Computed values

## sapphire (Al₂O₃), Alᵢ defect, spin-1/2 center with charge -2 and roughly C3 symmetry
r2SCAN on HSE06 geometries results
remark: the state is in doubt
total spin population on the Al atoms: 0.67 electrons
total spin population on the O atoms: 0.33 electrons